monoclinic CaTi2WO8(110) in C2/m, #12, 14.1 Å thick layer; HSEsol+SOC; ionization energy 8.87 eV